Simulation summary

tetragonal Ti2Os (space group I4/mmm, #139) was studied in isotropic Eliashberg theory in PBEsol, where its superconducting temperature by isotropic Eliashberg theory equals 0.7 K.